Within HSE06 hybrid DFT, In8Al8SbAs15 in P2221 is found to have a computed band gap of 1.3 eV.
Within HSE06 hybrid DFT, NiCu5SnGe in Pm is found to have a computed band gap of 0.0 eV.